oxygen on V(110) at -1% strain was studied in PET-MAD (a learned potential), where its E_ads(O) at 1/4 ML equals -6.42 eV, its differential O chemisorption energy (1/4 → 1/2 ML) equals -5.64 eV, its differential O adsorption energy from 1/2 to 1 ML equals -4.63 eV and its perpendicular O–substrate stretch at θ = 1/4 ML equals 538 1/cm. Within r2SCAN (VASP), O/Ru(0001) after exposure to 1000 L of O2 at 250 K is found to have an adsorption energy E_ads of the final O adatoms of -2.06 eV and an adsorption energy averaged over all adsorbed O atoms of -2.47 eV.